First-principles data

## amorphous InGaZnO4 (cooled at 270 K/ps), O atom (of a hydroxyl; neighbours Zn at 1.97 Å (which has 5 O), In at 2.13 Å (6 O); H at 0.984 Å; 0.98 Å from the defect) at interstitial H (charge +1; as a hydroxyl; nearest metals Zn at 2.3 Å, In at 2.6 Å, Ga at 2.6 Å, Zn at 2.7 Å and In at 3.0 Å), 1 eV broadening, energy scale calibrated to ZnO's measured peak
r²SCAN with half a core hole results
remark: not checked against measurements; a learned potential made the glass
O K-edge absorption cross section at the 1st of 4 peaks: 0.64 Mb
O K-edge absorption cross section at the 2nd of 4 peaks: 1.13 Mb
O K-edge absorption cross section at the 3rd of 4 peaks: 1.13 Mb
O K-edge absorption cross section at the 4th of 4 peaks: 0.54 Mb